We ran RPBE//r²SCAN+rVV10 on the reaction O-SiH(NMe2)2* + H2O + H2O → O-SiH(NMe2)(OH)* + HNMe2 + H2O (co-reactant's ligand exchange; following O-H* + SiH(NMe2)3 → O-SiH(NMe2)2* + HNMe2; the grafted Si is bonded to one O of the surface) on α-cristobalite SiO2(101) with 4.9 Q3 silanols (single Si-OH) per nm² (1.63 nm² cell) (remark: not checked against measurements) and found that its ΔE_coads, both molecules before reaction, negative means bound is -0.64 eV, its reaction energy with both reactants and products at infinite separation is -0.34 eV, its reaction energy at the most stable site found, from separated reactants to separated products is -0.77 eV, its energy of reaction from isolated reactants to adsorbed products, before any product desorbs is -0.56 eV and its total desorption energy of the two gaseous products is 0.21 eV.
We ran ωB97M-V//r²SCAN+rVV10 with a CCSD(T) cluster correction on the etch step (*Si)3SiH + HF(g) + H2O(g) → (*Si)3SiF + H2(g) + H2O(g) (HF replacing H, with H2O as the proton's relay) on Si(111) capped by a monolayer of H, one on each topmost Si (1.15 nm² cell) (remark: not checked against measurements) and found that its combined adsorption energy of the two reactant molecules before reaction (negative = exothermic) is -0.59 eV, its energy of the separated products relative to the separated reactants is -0.91 eV, its energy of reaction from the isolated reactants to the adsorbed products, without desorption is -1.18 eV and its total desorption energy of both gaseous products is 0.27 eV.